24R-SiC (R3m)
functional: DFT (PBEsol)
a-axis length: 3.081 Å
unit-cell edge length c: 60.44 Å
theoretical density: 3.216 g/cm3
mean nearest-neighbour (NN) spacing: 1.887 Å
d<sub>min</sub>(C–first shell): 1.886 Å
longest center-to-vertex distance in the C coordination polyhedron: 1.894 Å
expt.: a = 3.08, c = 68 Å (27R); SiC (6H, P63mc): density = 3210 kg/m³, or 3.21 g/cm³ (300 K)